First-principles data

With PBEsol, we obtain for rhombohedral MgZrH$_{6}$ (space group R$\bar{3}$m) (remark: doubtful) a density of states within about 0.2 eV of the Fermi level of 0.043 states/eV per atom.
With PBEsol, we obtain for orthorhombic NiB (space group Pnma) a density of states within about 0.2 eV of the Fermi level of 0.396 states/eV per atom.
With LDA, we obtain for rhombohedral Sn$_{5}$C$_{4}$Ge (space group R3m) a formation energy of 0.83 eV per atom.
With PBE, we obtain for rhombohedral AgSbTi$_{2}$O$_{6}$ (space group R3) (-0.75% biaxial strain in the (0001) plane) a lattice constant a of 5.170 Å, a lattice constant c of 17.60 Å, a density of 5.152 g/cm³, a mean distance to the nearest neighbour of 1.982 Å, a shortest distance from O to its first shell of neighbours of 1.863 Å and a longest distance from O to its first shell of neighbours of 2.118 Å.
With PBE+U, we obtain for monoclinic TiRuO$_{3}$ (space group Cc) an energy relative to the R3c structure of -1.61 meV/atom.
Calculations on alpha-Cr$_{2}$O$_{3}$ with r2SCAN yield a net magnetic moment of 0.00 μB per atom.
Calculations on monoclinic Mn$_{2}$AlSb (space group P2$_{1}$) with PBEsol (remark: doubtful: it includes the strain energy of another functional's geometry) yield a formation energy of -0.02 eV per atom.
With r2SCAN, we obtain for RbSr2AsBr2 (space group P-6m2) (remark: doubtful) a static dielectric constant of 9.4.
With PBEsol, we obtain for a sheet of GeAsSe (+2% uniaxial strain in its plane, at right angles to a shortest lattice vector, other dimensions held) an electron affinity of 4.06 eV.
With PBEsol, we obtain for YPt4B (space group P6/mmm) (on the lattice of YNi4B) a density of states within about 0.4 eV of the Fermi level of 0.285 states/eV per atom.
With r2SCAN, we obtain for monoclinic Ga$_{5}$AlSb$_{6}$ (space group Cm) a calculated smallest direct gap of 0.418 eV.
Calculations on orthorhombic Cu$_{4}$SSe (space group Amm2) with PBE yield a lattice constant a of 7.269 Å, a lattice constant b of 4.044 Å, a lattice constant c of 7.304 Å, a density of 5.649 g/cm³ and a mean distance to the nearest neighbour of 2.274 Å.